Computed values

Compound; Space group; Theory; Remark; Debye temperature derived from elastic moduli [K]; expt.
trigonal Te; -; revPBE; doubtful: it relaxed to a cell whose proportions differ from the given one's by over 8%; 123.2; Debye temperature 153 K (low-temperature value)
zincblende ScN; No. 216; MACE-MPA-0 (machine-learned potential); -; 478.9; ScN (Fm-3m): Debye temperature 721 K
Cu3SSe2; No. 63; DFT (PBE); -; 249.3; -
CdZrO3; No. 161; r2SCAN meta-GGA; -; 473.3; -
Y2GeHfO7; No. 8; r2SCAN meta-GGA; -; 374.3; -
GaAlNP; Pmm2; PET-MAD-S 1.6 (machine-learned potential); -; 572.2; -
K3Mo2O7I; No. 194; DFT (PBEsol); -; 190.0; -
TiSn3S8; No. 166; DFT (PBE); -; 281.9; -
ZrWS4; Pc; GFN1-xTB (tight binding); -; 286.0; -
Al3P2As; No. 44; GFN1-xTB (tight binding); -; 423.8; -
Ni; -; DFT (PBEsol); -; 524.5; Debye temperature 440 K (calorimetric, fit at T near theta/2)
Ga3AlP2Sb2; No. 38; DFT (PBE); -; 322.4; -
Cd2SnO4; Fd-3m; DFT (PBE); -; 317.2; -
rocksalt CoH; -; DFT (PBE); -; 680.1; -
bct Sn; No. 139; r2SCAN meta-GGA; -; 136.3; Sn (phase not stated): Debye temperature 195 K (calorimetric, low temperature)
CsTlTiH6; No. 156; DFT (PBEsol); -; 202.3; -